{"compound": "YF3", "space_group": "Pm-3m, #221", "method": "r2SCAN meta-GGA", "remark": "doubtful", "mh* (harmonic average over directions) [mₑ]": 4.485}
{"compound": "CdSO4", "space_group": "Cmcm, #63", "method": "r2SCAN+D4", "remark": "doubtful", "mh* (harmonic average over directions) [mₑ]": 3.357}
{"compound": "GaAl4As5", "space_group": "I-4", "method": "DFT (PBE)", "mh* (harmonic average over directions) [mₑ]": 0.207}
{"compound": "Cd2SSe", "space_group": "P3m1, #156", "method": "DFT (PBE)", "mh* (harmonic average over directions) [mₑ]": 0.235}
{"compound": "Cd2GeSiO6", "space_group": "P21/c", "method": "r2SCAN meta-GGA", "mh* (harmonic average over directions) [mₑ]": 1.537}
{"compound": "HfZrGe2O8", "space_group": "I-4", "method": "DFT-LDA", "remark": "doubtful", "mh* (harmonic average over directions) [mₑ]": 3.382}
{"compound": "Hf3ZrSSe7", "space_group": "Cm", "system": "sheet, 2 layers", "method": "DFT (PBE)", "mh* (harmonic average over directions) [mₑ]": 0.188}
{"compound": "ThSe2S", "space_group": "Pm", "method": "rVV10", "mh* (harmonic average over directions) [mₑ]": 1.438, "G_Hill [GPa]": 14.44, "isotropic Young's modulus in the Voigt–Reuss–Hill (VRH) scheme [GPa]": 37.79, "largest normal-mode wavenumber at the simulation cell's Brillouin-zone center [cm^-1]": 366.7, "mixing enthalpy with respect to P21/m ThSe3 and P21/m ThS3 [meV/atom]": 1.504, "Poisson's ratio from the Hill-averaged bulk and shear moduli": 0.309}
{"compound": "VCrO2Cl2", "space_group": "Pmm2, #25", "method": "LDA+U", "mh* (harmonic average over directions) [mₑ]": 2.053, "G_Hill [GPa]": 32.96, "isotropic Young's modulus in the Voigt–Reuss–Hill (VRH) scheme [GPa]": 81.86, "maximum site-projected spin moment [μB]": 2.945}
{"compound": "TiZrSnSiO8", "space_group": "P-1, #2", "method": "optB88-vdW", "mh* (harmonic average over directions) [mₑ]": 1.896}
{"compound": "CdMg2HgSTe3", "space_group": "Pmm2", "method": "DFT (PBE)", "mh* (harmonic average over directions) [mₑ]": 0.241, "G_Hill [GPa]": 13.62, "isotropic Young's modulus in the Voigt–Reuss–Hill (VRH) scheme [GPa]": 36.34, "largest normal-mode wavenumber at the simulation cell's Brillouin-zone center [cm^-1]": 327.0, "mixing enthalpy with respect to Pmm2 CdHg3STe3 and Pmm2 CdMg3STe3 [meV/atom]": 19.69, "Poisson's ratio from the Hill-averaged bulk and shear moduli": 0.335}
{"compound": "Mg2SiGeN4", "space_group": "Pc, #7", "method": "PBE+D3", "mh* (harmonic average over directions) [mₑ]": 1.588}